First-principles data

With hybrid DFT (HSE06), we obtain for Sc$_5$GaTe$_4$ (scandium gallium telluride) [I4/m] a theoretical band gap of 0.00 eV.
Calculations on Cu$_2$AuBr$_8$ (copper gold bromide) [C2/m] with r2SCAN+U+rVV10 yield a field gradient Vzz (Cu) of -10.2 ×10²¹ V/m², a field gradient's asymmetry (Cu) of 0.66, a quadrupole coupling size (Cu) of 54.2 MHz and a highest NQR line (Cu) of 29.0 MHz.